amorphous In-Zn oxide (In:Zn = 2:1), O atom (bonded to 4 In; 2.83 Å from the defect) at interstitial H (charge +1; as a hydroxyl; nearest metals Zn at 2.4 Å, In at 2.6 Å, In at 2.8 Å, In at 2.8 Å and In at 3.4 Å) | r2SCAN meta-GGA (remark: such values missed their lab check; a learned potential made the glass; includes a lasting rearrangement of the glass) | electric quadrupole coupling constant C_Q of the O-17 nucleus: 2.12 MHz | η<sub>Q</sub>: 0.40
α-quartz SiO2(10-10) with 7.6 vicinal silanols per nm², surface O atom (bonded to H and Si, and to Zr of the adsorbate; donating an H bond to O; level with the adsorbate-free surface's top heavy atom) beside intact adsorbed ZrCl4, coverage 0.76 per nm² | PBEsol ΔSCF on r2SCAN+rVV10 geometries (remark: its lab check passed, but had no case like this) | O 1s binding energy (referenced to the vacuum level of the adsorbate-free surface, calibrated to one measured line): 538.62 eV | O 1s relative binding energy (substrate line set to zero): 0.55 eV
gaseous MgCpCl, name: chloro(cyclopentadienyl)magnesium | r2SCAN-D4//ωB97X-D3(BJ) (remark: not checked against measurements) | IP_vert: 9.04 eV | adiabatic IE: 8.72 eV | adiabatic electron affinity: 0.39 eV | vertical detachment energy of the anion: 1.22 eV
bare rutile SnO<sub>2</sub>(110), ordered monolayer of the alcohol C8H18O (R-OH → RO* + H*, R = octyl, H* on a surface anion) | r2SCAN+rVV10 on rev-vdW-DF2 geometries (remark: not checked against measurements; sensitive to the slab's thickness; a small difference, which magnifies errors) | differential reaction energy per molecule from 2.33 to 3.11 molecules/nm² (negative = favorable): -2.0 eV